Simulation summary

| formula | symmetry | system | theory | remark | result |
|---|---|---|---|---|---|
| T2-Ta$_5$B$_2$Si | - | - | LAK | - | DOS within ~0.4 eV of E$_F$ 0.295 states/eV per atom |
| GeBiGa$_3$Te$_7$ | P3m1 | ε$_{biax}$ = +1.5% in the (0001) plane | DFT-PBEsol | doubtful: the average over energy may be far from the value at the Fermi level itself, and can even change the other way | DOS within ~0.4 eV of E$_F$ 0.348 states/eV per atom |
| magnesium copper sulfide (MgCuS$_2$) | P4mm | - | DFT (LDA) | doubtful | DOS within ~0.4 eV of E$_F$ 0.324 states/eV per atom |
| Nb-Co-Cu compound Nb$_4$Co$_7$Cu | P2/m | +0.5% uniaxial strain parallel to [001] | RPBE | - | DOS within ~0.4 eV of E$_F$ 1.515 states/eV per atom |
| W2MoO9 | P4/mmm | - | RPBE | - | DOS within ~0.4 eV of E$_F$ 0.121 states/eV per atom |
| tantalum tungsten selenide (TaWSe$_4$) | P$\bar{3}$m1 | ε$_{biax}$ = +0.5% in the (0001) plane | r²SCAN+D3(BJ) | - | DOS within ~0.4 eV of E$_F$ 0.340 states/eV per atom; E$_{strain}$ 0.742 meV per atom; avg. in-plane stress (+ = tension) 1.144 GPa |
| PtNiGe2 | P21/c | -3.6% uniaxial strain along [001] | DFT-r2SCAN | - | DOS within ~0.4 eV of E$_F$ 0.316 states/eV per atom; applied uniaxial stress (σ > 0 for tension) -5.853 GPa |
| thallium titanium sulfide (TlTi$_5$S$_8$) | C2/m | ε$_{biax}$ = +1.2% in the (001) plane | GFN1-xTB (tight binding) | - | DOS within ~0.4 eV of E$_F$ 2.241 states/eV per atom; E$_{strain}$ 1.603 meV per atom; avg. in-plane stress (+ = tension) 0.974 GPa |